{"compound": "Ti₅WGe₂Si₂(010)", "space_group": "Cmmm", "system": "8.7 Å film", "method": "hybrid DFT (HSE06)", "remark": "doubtful: it includes the strain energy of another functional's geometry", "surface formation energy [J/m2]": 1.38}
{"compound": "LaScGa₂(110)", "space_group": "Fm3̄m", "system": "5.0 Å film", "method": "DFT-PBEsol", "surface formation energy [J/m2]": 1.00}
{"compound": "Ti₆MoCo₅(001)", "space_group": "Immm", "system": "18.8 Å film", "method": "MACE-MPA-0 (machine-learned potential)", "surface formation energy [J/m2]": 2.07}
{"compound": "FrCuF₃(100)", "space_group": "I4/mcm", "system": "13.3 Å film", "method": "DFT-PBEsol", "surface formation energy [J/m2]": 0.19}
{"compound": "Cu3In2", "space_group": "P-3m1", "system": "(0001) surface, 21.5 Å film", "method": "r2SCAN+rVV10", "surface formation energy [J/m2]": 1.30}
{"compound": "yttrium zirconate (Y₂Zr₂O₇)", "space_group": "C2/m", "system": "(010) surface, 14.1 Å film", "method": "DFT (LDA)", "remark": "doubtful: it includes the strain energy of another functional's geometry", "surface formation energy [J/m2]": 1.42}
{"compound": "Ti₂Bi(100)", "space_group": "I4/mmm", "system": "4.1 Å film", "method": "HISS", "remark": "doubtful: it includes the strain energy of another functional's geometry", "surface formation energy [J/m2]": 1.36}
{"compound": "Ba₄In₂O(001)", "space_group": "I4₁/amd", "system": "7.6 Å film", "method": "HISS", "remark": "doubtful: it includes the strain energy of another functional's geometry", "surface formation energy [J/m2]": 0.48}
{"compound": "Sc₃NiZn₂(110)", "space_group": "P4/mmm", "system": "4.6 Å film", "method": "HISS", "remark": "doubtful: it includes the strain energy of another functional's geometry", "surface formation energy [J/m2]": 1.42}
{"compound": "CoAsO4", "space_group": "Imma", "system": "(110) surface, 4.0 Å film", "method": "DFT (r2SCAN)", "surface formation energy [J/m2]": 0.69}
{"compound": "Hf₂ZrC₂N(101̄0)", "space_group": "P3̄m1", "system": "5.6 Å film", "method": "r2SCAN+SOC", "remark": "doubtful: it includes the strain energy of another functional's geometry", "surface formation energy [J/m2]": 3.92}
{"compound": "CaAgGa₄(110)", "space_group": "C2/m", "system": "10.2 Å film", "method": "DFT (r2SCAN)", "surface formation energy [J/m2]": 0.73}
{"compound": "SrMg2AuGa", "space_group": "I4mm", "system": "(100) surface, 6.6 Å film", "method": "hybrid DFT (HSE06)", "remark": "doubtful: it includes the strain energy of another functional's geometry", "surface formation energy [J/m2]": 0.83}
{"compound": "Ta₃S₄(0001)", "space_group": "P6₃/m", "system": "5.0 Å film", "method": "DFT (r2SCAN)", "surface formation energy [J/m2]": 1.10}
{"compound": "Cu2ZnSnSeTe3", "space_group": "Cm", "system": "(010) surface, 4.2 Å film", "method": "DFT-PBEsol", "surface formation energy [J/m2]": 0.41}
{"compound": "BaPt₂Zn₄(100)", "space_group": "P4₂/mnm", "system": "3.9 Å film", "method": "DFT (r2SCAN)", "surface formation energy [J/m2]": 1.15}
{"compound": "ScTa₂Ru(010)", "space_group": "Immm", "system": "4.5 Å film", "method": "HISS", "remark": "doubtful: it includes the strain energy of another functional's geometry", "surface formation energy [J/m2]": 2.26}
{"compound": "MoCoNi(112̄0)", "space_group": "P3m1", "system": "3.9 Å film", "method": "DFT-PBEsol", "surface formation energy [J/m2]": 2.52}
{"compound": "AuGaS₂(112̄0)", "space_group": "R3̄m", "system": "5.4 Å film", "method": "DFT-PBEsol", "remark": "doubtful: the cell's symmetry or starting geometry may have kept it from a lower structure", "surface formation energy [J/m2]": 0.45}
{"compound": "Pt4CuAl3", "space_group": "Fmmm", "system": "(100) surface, 4.0 Å film", "method": "DFT-PBEsol", "surface formation energy [J/m2]": 1.91}
{"compound": "CaZnGe(101̄0)", "space_group": "P6̄2m", "system": "11.9 Å film", "method": "SevenNet-l3i5 (machine-learned potential)", "surface formation energy [J/m2]": 0.77}
{"compound": "MgY₂Se₃(110)", "space_group": "I4/mmm", "system": "11.2 Å film", "method": "DFT (r2SCAN)", "surface formation energy [J/m2]": 0.52}
{"compound": "Rh₂ZnSn₄(101̄1)", "space_group": "R3̄m", "system": "7.4 Å film", "method": "r2SCAN+D3(BJ)-ATM", "surface formation energy [J/m2]": 0.98}
{"compound": "Na3Sr2CaSb2Bi", "space_group": "Amm2", "system": "(010) surface, 7.0 Å film", "method": "PET-OMat-S (machine-learned potential)", "surface formation energy [J/m2]": 0.54}